## NiRhZr₆ (Pm-3), on the lattice of Nb6RhNi
r²SCAN results
remark: doubtful
electron-phonon coupling strength λ: 1.117
mean free path le of conduction electrons at 300 K: 1.510 nm

## ZrHfC (P3m1)
r²SCAN results
ρ(300 K): 25 micro-ohm cm